First-principles data

Crystal, Space group, System, Method, Remark, Result
rutile titania, P4_2/mnm, iridium atom occupying a titanium lattice site (IrTi), DD-RSH-CAM, -, "ZPL for capture of a valence-band hole (initial charge state -1) 2.19 eV; relaxation energy for hole capture in charge state -1 0.72 eV; average vibrational quantum for hole capture by a center of charge -1 87 meV; Huang–Rhys factor S (lower bound, hole capture, q = -1) 8.3; classical hole capture barrier (q = -1) 0.76 eV; Eem (radiative h⁺ capture, initial charge -1) 1.47 eV"
wurtzite Al0.83Sc0.17N containing 16.7 at.% gadolinium relative to total cations, -, "stress-free, one quasi-random Al32Sc8Gd8N48 cell", HSE06, not checked against measurements, unit-cell parameter a 3.314 Å; c-axis lattice constant 5.111 Å
fcc Ir(111)/rocksalt TaC(001)/fcc Ir(111) heterostructure with a TaC thickness of 4 atomic planes, -, "listed from the bottom up, matched at 15:10:15 surface cells, strained by up to 2.4%, each crystal's close-packed rows turned from the last one's by 4° then 4°, the two leads aligned", PBEsol, the same calculation in r2SCAN missed its lab check; an idealized interface, work of adhesion of the interface between the lower Ir and the TaC layer 3.13 J/m2; adhesion energy per unit area at the upper Ir/TaC interface 2.98 J/m2
CuCl (bulk), F-43m, etch reaction CuCl(s) + 2 CNCH3(g) → CuCl(CNCH3)2(g), RPBE//r2SCAN+rVV10, only r2SCAN+rVV10 has a lab check's verdict, energy of the overall reaction per atom removed -1.35 eV